Computed values

[r2SCAN] lanthanum ferrite (space group R-3c), +−+− spin arrangement (remark: doubtful): ΔE vs. the FM-start solution = -318.6 meV per Fe atom